crystal, symmetry, case, theory, remark, result, experimental value
Ir3Ag4Cu, "P2/m, monoclinic", -, r²SCAN, -, density 14.36 g/cm³; mean distance to the nearest neighbour 2.660 Å; lattice constant a 5.047 Å; lattice constant b 2.679 Å; lattice constant c 9.171 Å; β of the conventional cell 92.39 °, -
SnZnO2, "P21/m, monoclinic", -, r2SCAN+D3(BJ), -, mean electron mass 0.37 electron masses, -
MnRhCoAl, F-43m, -, PBEsol+SOC, -, net moment 1.01 μB per atom, -
BiSbTe2Se2, Cm, at 0.5 GPa, PBEsol, doubtful: the cell's symmetry or starting geometry may have kept it from a lower structure, longest distance from Se to its first shell of neighbours 2.949 Å; change in volume -2.728 %, -
CrC, Fm-3m, -3% biaxial strain in the (001) plane, r²SCAN, doubtful, "spin polarisation near the Fermi level 56.98 %; energy relative to the unstrained cell 23.79 meV/atom; mean in-plane stress, positive in tension -16.07 GPa", -
Na3CaYSe4, "P-43m, cubic", -, PET-OMat-S (machine-learned potential), -, bulk modulus 34 GPa, -
CuCoRhF6, "P312, trigonal", parallel spins, HSE06, -, net moment 0.33 μB per atom, -
BBr3, P63/m, at 8 GPa, r²SCAN, -, calculated band gap 3.36 eV, -
Tl2WF6, P-3m1, -, LDA, -, density of states within about 0.2 eV of the Fermi level 1.588 states/eV per atom, -
Ag2HgSnS3Se, "Pc, monoclinic", -, SevenNet-0 (machine-learned potential), -, energy of formation -0.18 eV per atom, -
YCuO3, "Pm-3m, cubic", -, WC, -, volume 10.5 Å³ per atom, -
RuNi6Cu, "P4/mmm, tetragonal", -, PBEsol, without LO-TO splitting, top optical phonon 295 cm⁻¹, -
LuAsSb, "P4/nmm, tetragonal", -, LDA, doubtful, density of states within about 0.2 eV of the Fermi level 0.594 states/eV per atom, -
HfAuMn, "I4mm, tetragonal", -, LDA, not the ground state, density of states within about 0.4 eV of the Fermi level 0.940 states/eV per atom; largest spin moment on one atom 2.870 μB, -
W3GaC2, "P63/mmc, hexagonal", -, revTPSS, doubtful: it includes the strain energy of another functional's geometry, energy of formation 0.08 eV per atom, -
ErPtSb, F-43m, -, PBEsol, -, calculated band gap 0.00 eV, -
Y3PdNiCuAl3, P-6, -, r²SCAN, -, density of states within about 0.2 eV of the Fermi level 0.692 states/eV per atom, -
rhombohedral BaTiO3, "R3m, rhombohedral", -, AK13, -, calculated smallest direct gap 3.236 eV, "BaTiO3 (P4mm): smallest direct gap 3.05 eV (298 K, optical absorption)"
Mg3Pb3Cu4In4, "Cm, monoclinic", ordered Cm structure with 88% unlike-atom pairs, PET-OMAD-S (machine-learned potential), -, energy of formation 0.05 eV per atom, -
NbCo3Ge2, "P4/mmm, tetragonal", -, GAM, -, net moment 0.27 μB per atom, -
TaNbPd6, "P-6m2, hexagonal", +2% biaxial strain parallel to (11-20), HSE06, -, calculated band gap 0.00 eV, -
Hf2TiPd4As4, "Pm, monoclinic", -, r²SCAN, -, lattice constant a 6.487 Å; lattice constant b 3.862 Å; lattice constant c 7.659 Å; density 9.782 g/cm³; mean distance to the nearest neighbour 2.536 Å; β of the conventional cell 90.74 °, -
Ag2CrO2, P-3m1, spins up-up-down, LDA+U+SOC, doubtful, energy relative to the parallel start 39.63 meV per Cr atom, -
PbMnC2O6, "R-3m, rhombohedral", -, SevenNet-l3i5 (machine-learned potential), without LO-TO splitting, top optical phonon 1381 cm⁻¹, -
Co7Sn, "Fm-3m, cubic", uniaxial [110] strain of +1.6%, PBEsol+DMFT, -, largest lasting moment of a d shell in the paramagnet 0.926 μB; largest instantaneous moment of a d shell 1.698 μB; mass enhancement of the quasiparticles 2.130, -
Zr3TaCr8, R3m, -, PBEsol, -, density of states within about 0.4 eV of the Fermi level 0.743 states/eV per atom, -
CdMnAu2, Fm-3m, -, r²SCAN, -, elastic constant C12 109.7 GPa; elastic constant C44 56.75 GPa; largest spin moment on one atom 4.252 μB; Poisson's ratio (Hill average) 0.403, -
AuCu2GeTe4, I-42m, +2% biaxial strain in the (001) plane, r²SCAN, -, strain normal to the (001) plane -2.748 %, -
Fe2PdNi5, Pbam, -, PBEsol, -, energy of formation -0.06 eV per atom, -
Co2Pt, "Cmcm, orthorhombic", parallel spins, LDA, -, largest spin moment on one atom 1.705 μB, -
ε-FeSi, P213, at 8 GPa, r²SCAN, -, lattice constant a 4.360 Å; density 6.726 g/cm³; mean distance to the nearest neighbour 2.239 Å; shortest distance from Fe to its first shell of neighbours 2.239 Å; longest distance from Fe to its first shell of neighbours 2.675 Å; change in volume -2.997 %, "FeSi (P213) at ambient pressure: density 6.1 g/cm³ (300 K); FeSi (cubic, P213) at ambient pressure: a = 4.489 Å"
Y3ScAl4, "Im-3m, cubic", -, HSE06, -, calculated band gap 0.00 eV, -